Compound, Space group, System, Functional, Remark, Result
Ga₂PAs, -, "film with its surfaces parallel to the (110) planes, thickness: approx. 10 Å", GGA-PBEsol, -, electron affinity (EA) 4.26 eV
L12 AuCu₃, -, "Co_Au center, 1-in-8 replacement", GAM, doubtful: it includes the strain energy of another functional's geometry, substitution energy E_sub 0.83 eV
NaSrLaF₆ (sodium strontium lanthanum fluoride), P3, "O_F center (next to 8 F, 1 La, 1 Na and 2 Sr), 8.33% O substitution", evGW0@r2SCAN, doubtful, calculated largest Eg near the Fermi energy 5.922 eV
Ti₉Al₃C₂N, P3̄m1, -, HSE12, -, calculated band gap Eg 0.00 eV
La₂Ni₃Si₂ (lanthanum nickel silicide), -, "film with its surfaces parallel to the (001) planes, film thickness ~12 Å, plane indexed on the ordered lattice, Pd replacing the outermost Ni atoms", r²SCAN, -, calculated band gap Eg 0.00 eV
Rb2AgRhCl6, Fm-3m, "(110) surface, 7.0 Å film", r²SCAN, -, surface formation energy 0.30 J/m^2
CaCo6Sb4, P-6m2, "neutral Co vacancy (10-fold site), 33-atom cell", HSE, -, "near-Fermi-level density of states (DOS, window half-width ≈ 0.4 eV) 0.192 states/eV per atom; spin polarization around the Fermi energy 52.71 %; total magnetic moment per cell 27 μB; largest atomic spin magnetic moment 1.901 μB"
Na₄CdAs₂ (sodium cadmium arsenide), R3̄m, "(112̄0) face, 5.1 Å thin film", HSE, -, average nearest-neighbor distance ⟨dNN⟩ 2.702 angstrom; separation of the film's two opposite outermost atomic planes 2.639 angstrom; minimum distance between any two atoms 2.487 angstrom
TiP₂O₆F₂, P3̄, "ultrathin sheet, N = 2 layers", vdW-DF3-opt2, -, IP 8.74 eV
Cu-Pt-Ni-Al compound CuPt₂NiAl₄, Pmmm, -, r²SCAN, -, average distance between Cu and its 8 nearest neighbours 2.562 angstrom
Mg-Y-Cu compound MgY₂Cu₂, P4/mbm, "(100) face, 11.4 Å thin film", DFT-LDA, doubtful: it includes the strain energy of another functional's geometry, surface formation energy 1.35 J/m^2
Ta4Nb3, R-3m, "(0001) surface, 13.2 Å film", DFT-LDA, -, WF 4.18 eV
Au-Sn-Bi compound Au₂SnBi₂, P2₁/m, -, MACE-MPA-0 (machine-learned potential), -, modulus of rigidity (Hill average) 7.88 GPa; Young's modulus E in the Hill approximation 22.40 GPa; Hill-averaged Poisson ratio 0.421; vL (polycrystal) 2.264 km s⁻¹; transverse elastic wave velocity in the polycrystal 0.836 km s⁻¹; Debye characteristic temperature from elastic data 93.71 K
Pd-Ag compound Pd₅Ag, P4/mmm, "V_Pd× center (site 2 of 3), 54-atom supercell", GGA-PBEsol, -, "near-Fermi-level density of states (DOS, window half-width ≈ 0.4 eV) 1.426 states/eV per atom"
Sc-Zr-Zn compound ScZrZn₂, Fm3̄m, "V_Sc× center, 32-site supercell, all Δμ = 0 relative to the elemental phases", GGA-PBEsol, -, formation enthalpy 2.55 eV
Y-Co-In-Ga compound Y₄Co₄InGa, P4/m, -, DFT-LDA, doubtful: it includes the strain energy of another functional's geometry, ΔEf -0.32 eV per atom
GaAl₂C (gallium aluminum carbide), P6₃/mmc, "(101̄0) face, 10.6 Å thin film", DFT-LDA, doubtful: it includes the strain energy of another functional's geometry, surface formation energy 1.57 J/m^2
Nb-W-Mo compound Nb₂WMo, P4/mmm, -, DFT-LDA, -, "near-Fermi-level density of states (DOS, window half-width ≈ 0.2 eV) 0.589 states/eV per atom; average Fermi velocity 7.498 10⁵ m/s"
Sn2HfSiO6, R3, "sheet, 1 layer", DFT-LDA, doubtful: it includes the strain energy of another functional's geometry, ΔEf -2.63 eV per atom
Rb-Cd-Pb compound Rb₂CdPb, Cmcm, "In_Pb center, 1-in-8 replacement", r2SCAN+rVV10, doubtful: the result may have an error that comes from the set-up or the analysis, largest atomic spin magnetic moment 0.136 μB
InGa₃As₄ (indium gallium arsenide), Amm2, -, PET-OMat-S+D3(BJ) (machine-learned potential), -, cell volume per atom 25.7 A^3/atom
L12 ZrPt₃ (111) surface, -, 4.6 Å thin film, PET-MAD-S 1.6 (machine-learned potential), -, surface formation energy 1.79 J/m^2
La₃Cr₂N₆ (lanthanum chromium nitride), I4/mmm, -, OFR2, doubtful, largest atomic spin magnetic moment 1.027 μB
K2IrF6, P-3m1, -, r2SCAN+D3(BJ), -, largest atomic spin magnetic moment 0.602 μB